First-principles data

When Ta4Se5S3 (Cm) is calculated with SevenNet-0 (machine-learned potential) (remark: doubtful: it includes the strain energy of another functional's geometry), the energy relative to the composition-weighted average of TaSe2 and TaS2 in their R-3m forms is 2.954 meV per atom.